r²SCAN gives the (110) surface of WPt4 in I4/m (8.8 Å film) a work function of 4.99 eV.

HSE predicts that the (100) surface of Pt2ZnGa2 in P4/mbm (6.9 Å film) has a calculated band gap E_g of 0.00 eV.